Simulation summary

Calculations on substitutional N on an O site near the amorphous Al2O3/amorphous InGaZn4O7 interface (6.4 Å from interface 1 in a-InGaZn4O7, coordinated by 1 Ga, 1 In and 2 Zn) with hybrid DFT (HSE06) (remark: one site in one model; a metastable level; the glass itself may hold the carrier; this method missed its lab check) yield a (0/-1) charge transition level above the VBM of amorphous InGaZn4O7 of 0.92 eV, a (0/-1) charge transition level below the CBM of amorphous InGaZn4O7 of 1.55 eV, a (0/-1) charge transition level above the VBM of amorphous Al2O3 of 0.59 eV and a (0/-1) charge transition level below the CBM of amorphous Al2O3 of 4.84 eV.
Calculations on N on O's site near the interface of amorphous HfO2 on amorphous InGaZn4O7 (2.8 Å into the amorphous HfO2 from interface 2, at a site bonded to 3 Hf + 1 Zn) with TASK (remark: one site in one model; a metastable level in HSE06; includes a wider rearrangement of the stack; the same calculation in HSE06 missed its lab check) yield a (+3/+2) charge transition level above the VBM of amorphous InGaZn4O7 of 0.64 eV.